DFT results

intermetallic RuRh2Zn (P4/mmm) | MACE-MPA-0 (machine-learned potential) | wavenumber of the lowest-lying optical phonon at the Brillouin zone centre (negative if imaginary): 118.5 cm^-1